r²SCAN run on C dangling bond (backed by three Si, a C adatom over a second-layer C) near the interface of nitrided SiO2 on the polar faces of 4H-SiC, 0.4 Å into the amorphous SiO2 from interface 1, the Si face, (0001), of 4H-SiC against nitrided SiO2 (remark: one site in one model; the same calculation in HSE06 missed its lab check) finished: (+1/0) charge transition level above the VBM of 4H-SiC = 2.06 eV